First-principles data

r²SCAN+rVV10 gives C14H13Cl2NO2S (P-1) a main component V_zz of the EFG tensor at N of -9.83 ×10²¹ V/m², an asymmetry parameter of the electric field gradient at N of 0.31, an unsigned quadrupole coupling constant (QCC) of N of 4.86 MHz, a highest nuclear quadrupole resonance frequency of nitrogen of 4.02 MHz, a main component V_zz of the EFG tensor at S of 4.46 ×10²¹ V/m² and an asymmetry parameter of the electric field gradient at S of 0.16.

DFT-r2SCAN gives Ga4InPd3Ca2 (P-4m2) a main component V_zz of the EFG tensor at Ca of 1.50 ×10²¹ V/m², an asymmetry parameter of the electric field gradient at Ca of 0.19, an unsigned quadrupole coupling constant (QCC) of Ca of 1.47 MHz, a highest nuclear quadrupole resonance frequency of calcium of 0.315 MHz, a main component V_zz of the EFG tensor at In of -3.18 ×10²¹ V/m² and an asymmetry parameter of the electric field gradient at In of 0.00.